First-principles data

At the SG4 level, BaSrAu3 (space group Amm2) (remark: doubtful: it includes the strain energy of another functional's geometry) shows an E_mix (ref. Ba₂Au₃ and Sr₂Au₃, both Cmcm) of 5.379 meV atom⁻¹.